Compound & Space group & Case & Functional & Average DOS within approximately ±0.4 eV of the Fermi level [states/eV per atom] \\
\hline
HfZr5N6 & C2/m, no. 12 & C replacing N (next to 6 Zr), 8.33% C-doped & r2SCAN+rVV10 & 0.306 \\